Task: estimate the DFT-r2SCAN result for an isolated La solute atom in TiCoPt₂ [P4/mmm, no. 123].
Answer: enthalpy of solution of La substituting for Ti 0.44 eV, enthalpy of solution of La substituting for Ti at the solubility limit 2.69 eV and La_Ti defect relaxation volume ΔV_rel 15.1 Å3